Computed values

| compound | space group | theory | surface energy γ [J m⁻²] |
|---|---|---|---|
| TaMn₂Fe₆(1 1 0) slab | I4₁/amd | r2SCAN meta-GGA | 2.49 |